Compound	Space group	System	Method	Remark	Result
rutile germanium oxide	-	Al_Ge, charge -1, no free-carrier scattering, 1e20 defects/cm³, averaged over directions	HSE06 (partly with r2SCAN force constants) + T-matrix and Boltzmann transport	the same calculation in r2SCAN missed its lab check on dopants that give free carriers	phonon thermal conductivity at room temperature with the defect's mass mismatch but unchanged force constants 49.4 W/m·K
Al-doped Rh Σ5 (210)[001] symmetric tilt grain boundary (fcc)	-	one solute atom per 0.81 nm²	r²SCAN	only its sign was checked against measurements; the host has moments that may be an artifact	ΔW_sep per solute atom (Rice-Wang), solute at the most stable site of either fracture surface, negative for embrittlement -0.11 eV; Δ(2γ_int), solute at its most stable site on either fracture surface -0.02 J m⁻²
C interstitial at the coincidence-lattice interface between RuAl(110) and Ti(0001)	-	one solute atom per 1.26 nm², matched at 10:18 surface cells, rotated by 5.3°, Ti strained by -2.2% and -4.2%	r²SCAN	not checked against measurements; an idealized interface, with no sites tried inside the Ti; a lower, rearranged form isn't counted; the conductor would break within itself first	interstitial-solute segregation energy to the RuAl fracture surface from bulk RuAl (negative for favorable segregation) -1.05 eV
diamond cubic Si	Fd-3m	interstitial Ir, charge 0, spin 1/2, about Cs symmetry, nucleus: Si with 4 Si at 2.33 to 2.37 Å, 2.33 Å from the atom with the most spin	PBEsol on HSE06 geometries	-	spin-up minus spin-down electron count in the atom's Voronoi cell 0.013 electrons
gaseous nacnac	-	name: the neutral radical of the N,N'-dimethyl-2,4-pentanediiminato ligand	ωB97M-V//ωB97X-D3(BJ)	-	energy change on relaxation and rearrangement of the cation after vertical ionization -3.49 eV; change in anion energy upon geometry optimization from the neutral structure -0.40 eV
baddeleyite-type hafnium dioxide	-	V_O–Sn_Hf pair, on the O site with 3 Hf neighbours at a mean 2.08 Å, net spin 0 μB at charge 0 and 1 μB at charge -1	r²SCAN	this method missed its lab check	(0/−) CTL above the VBM 3.93 eV; (0/−) CTL below the CBM 0.66 eV
Ta(NH2)Cp(CO) adsorbed on N-terminated ε-TaN(10-11)	-	-	RPBE//rev-vdW-DF2	the same calculation in rev-vdW-DF2 missed its lab check	formation energy relative to Ta(s), CH4(g), H2O(g), NH3(g) and H2(g) 4.97 eV
bare NiSi(010), in the setting Pnma, whose b is the shortest axis	-	Al atom (in C2H6Al; bonded to H and 2 C, and to 2 Ni of the surface) of reacted AlMe3 (split into C2H6Al (on Ni and Si) and CH3 (on Si)), coverage 0.89 per nm²	PBEsol ΔSCF on r2SCAN+rVV10 geometries	its lab check passed, but had no case like this; the thin slab distorts; the surface is metastable, as it has a lower form; its calibration, in a metal, may not carry over; other products may be lower	Al 2p3/2 binding energy (referenced to the Fermi level, calibrated to one measured line) 72.36 eV
reaction AlH(Me-amd)* → Al(Me-amd)* + H* on Al/Ni-terminated NiAl(110)	-	Me-amd: N,N'-dimethylacetamidinate	RPBE//rev-vdW-DF2	this method puts whole depositions too far uphill	energy change of the surface reaction, each species adsorbed on its own -0.09 eV
the gas-phase dissociative electron attachment e⁻ + FeBr → Fe + Br⁻	-	-	r2SCAN-D4//ωB97X-D3(BJ)	not checked against measurements; a ground state's spin is unsure	thermodynamic threshold energy at 0 K -0.01 eV
C40 HfSn2	-	r2SCAN structure	HSE06	-	areal ballistic conductance for transport normal to the (0001) plane 0.408 ×10¹⁵ S/m²; areal ballistic conductance for transport normal to the (10-10) plane 0.480 ×10¹⁵ S/m²; areal ballistic conductance for transport normal to the (11-20) plane 0.483 ×10¹⁵ S/m²; areal ballistic conductance for transport normal to the (10-11) plane 0.463 ×10¹⁵ S/m²
the gas-phase dissociation AlMe(SH)⁻ → Al(SH)⁻ + CH3	-	-	ωB97M-V//ωB97X-D3(BJ)	not checked against measurements	dissociation energy D_0 2.91 eV
single Ru adatom on Mo(110) covered by one pseudomorphic Pd layer	-	-	r2SCAN+rVV10	not checked against measurements; the added element's arrangement is assumed	ΔE_hop, easy direction 0.451 eV; energy barrier for the exchange mechanism with a surface atom 0.962 eV
4H-silicon carbide	-	Sn_C, 4H polytype, hexagonal (h) C site, neutral, 1e20 defects/cm³	PBEsol (partly with r2SCAN force constants) + T-matrix and Boltzmann transport	the same calculation in r2SCAN missed its lab check; from a small supercell, whose images affect the defect strongly	mean phonon-defect scattering rate τ⁻¹ at a frequency of 2 THz 2.6 ns⁻¹; mean phonon-defect scattering rate τ⁻¹ at a frequency of 3 THz 61 ns⁻¹; mean phonon-defect scattering rate τ⁻¹ at a frequency of 4 THz 550 ns⁻¹; mean phonon-defect scattering rate τ⁻¹ at a frequency of 6 THz 58 ns⁻¹; mean phonon-defect scattering rate τ⁻¹ at a frequency of 8 THz 140 ns⁻¹; mean phonon-defect scattering rate τ⁻¹ at a frequency of 12 THz 120 ns⁻¹
CoSi2	Fm-3m	free-standing 1.13 nm thick (110) film, 6 atomic layers, with 5 O atoms/nm² adsorbed in an ordered layer on the top face, 300 K, current along [1-10]	PBEsol on rescaled r2SCAN geometries	not checked against measurements	ballistic conductance per unit width for a Fermi level shift of -0.2 eV 10.4 G₀/nm; ballistic conductance per unit width for a Fermi level shift of -0.1 eV 9.90 G₀/nm; ballistic conductance per unit width for a Fermi level shift of +0.1 eV 8.22 G₀/nm; ballistic conductance per unit width for a Fermi level shift of +0.2 eV 8.41 G₀/nm
monoclinic Hf0.75Zr0.25O2 (P21/c) with uncompensated O vacancies on 1.56% of O sites	-	stress-free, one quasi-random Hf24Zr8O63 cell	LDA	not checked against measurements	relative energy (polar Pca2_1 phase = 0) -40.3 meV per formula unit